Computed values

ordered TiIrSi₀.₇₅Ge₀.₂₅ (#6) by hybrid DFT (HSE06) (remark: doubtful: the cells may differ in a second way, such as a distortion that only some of them made, so their differences needn't come from the stated change) => density of states within about 0.4 eV of the Fermi level 0.414 states/eV per atom, energy of mixing from TiIrSi and TiIrGe in the Pnma structure -4.986 meV/atom